Computed values

formula, space group, functional, formation energy from the elements [eV atom⁻¹], experiment
Ca₃Al₂Ge₂, Immm, PBE, -0.53, -
RbNaS, P4/nmm, r2SCAN+rVV10, -1.30, -
Nd4N2Se3, C2/m, r²SCAN, -2.01, -
ZrMo₂O₈, P3̄m1, r²SCAN, -2.53, -
RaPaF₇, P2₁/m, r²SCAN, -4.14, -
KPt2P, P4/nmm, r²SCAN, -0.53, -
SrLaAl6, P-6m2, r²SCAN, -0.33, -
LiBiO₂, C2/c, r2SCAN+rVV10, -1.57, -
InSnO3F, P42/m, r²SCAN, -2.05, -
Eu₂Cu₃P₄, P4̄m2, r²SCAN, -0.79, -
CoIrCl₆, C2/c, r2SCAN+rVV10, -0.86, -
ThOI₂, Cmcm, r2SCAN+rVV10, -2.46, ThOI2 (phase not stated): formation enthalpy -228.2 kcal/mol (298 K)
CeRhSb, P63/mmc, r2SCAN+rVV10, -1.01, -
RuRhP, Pnma, r²SCAN, -0.57, -
LaZrTaO₆, P312, PBE+D3, -3.29, -
UFe₂Si₂, I4/mmm, r²SCAN, -0.42, -
K₂PdO₂, Immm, r2SCAN+rVV10, -1.23, -
ZnBeTe₂, Pmn2₁, HSE06, -0.54, -
Hf₂Pd, I4/mmm, PBE, -0.51, -
RhAuZn₂, I4/mmm, r²SCAN, -0.37, -
La₇Sn₃C₂, I4/mmm, r²SCAN, -0.67, -
BaNiGa, Pnma, r²SCAN, -0.38, -
W₂MoReC₄, P3m1, r²SCAN, -0.11, -
Cs2CaMgCl6, P-3m1, r2SCAN+rVV10, -2.49, -
NaSrBi, P4/nmm, r²SCAN, -0.90, -
V₂RhIr, Amm2, r²SCAN, -0.53, -
glaserite-type Rb₃YV₂O₈, -, r²SCAN, -2.80, -
NaLiMgSe2, P3m1, HSE06, -1.36, -
LaIn3, Pm-3m, r2SCAN+rVV10, -0.60, "formation enthalpy -209 kJ/mol (AuCu3 type, 298 K, calorimetry)"
CaScMg₂Si₂, Pmn2₁, r²SCAN, -0.45, -
NiPdO₄, P2/c, r2SCAN+rVV10, -0.66, -
IrB₃S₃, Cmc2₁, PBEsol, -0.35, -